Calculated properties

wurtzite ZnO (No. 186), pair made of substitutional Li on the Zn site and a vacant Zn site, charge -1, spin 1, about C1 symmetry, nucleus: Zn with 4 O at 1.95 to 1.97 Å, 1.97 Å from the atom with the most spin, the higher in isotropic coupling's size of 2 such | DFT-HSE06 | ⁶⁷Zn quadrupolar coupling constant C_Q: 11.0 MHz | η_Q: 0.35 | ∫(ρ↑ − ρ↓) dV over the atom's Voronoi cell: 0.004 electrons | atomic s spin population ρ_s (PAW sphere): -0.005 electrons | p-orbital spin population in the atom's PAW sphere: -0.007 electrons | d-projected spin magnetization within the atom's PAW sphere: 0.016 electrons